## SnGe3Se3Te (Pm), +3.6% shear strain between [100] and [010]
HSE06@PBE results
calculated band gap: 0.62 eV

## As1 Nb1 (I4₁md, no. 109)
PBEsol results
shear modulus (Hill average): 91.76 GPa
Young's modulus (Hill average): 234.8 GPa
elastic constant C11: 292.7 GPa
elastic constant C12: 158.8 GPa
elastic constant C13: 117.6 GPa
elastic constant C33: 242.0 GPa

## Mo1 S8 Sn1 W2 (P-6m2, no. 187)
r2SCAN+rVV10 results
remark: doubtful: the gap is so narrow that the bands may be crossed or inverted
calculated smallest direct gap: 1.246 eV

## Al1 As3 B1 Ga1 (C222₁, no. 20)
MACE-MPA-0 (machine-learned potential) results
elastic Debye temperature: 347.2 K